{"compound": "monoclinic As4CuLiNa10", "space_group": "P2/m", "method": "optPBE-vdW", "remark": "doubtful: it includes the strain energy of another functional's geometry", "energy of mixing ΔE_mix (reference states: Na5CuAs2 and Na5LiAs2, both in space group R-3m) [meV/atom]": 1.258}